crystal  symmetry  theory  remark  minimum vertical separation between the two lowest conduction bands near the CBM (HSE06) [eV]
calcium tin oxide Ca₂Sn₃O₈  C2/m, #12  DFT-HSE06  or more  3